| Compound | Symmetry | Theory | Remark | Result |
|---|---|---|---|---|
| Li8UP | Cmcm | r2SCAN | the magnetic order is undecided | maximum local magnetic moment 2.39 μ_B; magnetization 0.17 T; magnitude of the spin polarization at the Fermi level 22 %; FM stabilisation energy against the most favourable competing order 4 meV per magnetic atom |
| Tc3O8Cl2 | C2/m | r2SCAN+rVV10 | - | maximum local magnetic moment 1.50 μ_B; magnetization 0.00 T; FM stabilisation energy against the most favourable competing order -39 meV per magnetic atom |